Simulation summary

Compound  Symmetry  System  Theory  Result
S3 Sr1  -  slab cut parallel to the (100) plane, slab thickness of about 13 Å  HSE06  electron affinity χ 3.61 eV
FeNi2  I41/amd  (101) surface, 10.3 Å film  r²SCAN  theoretical bandgap 0.00 eV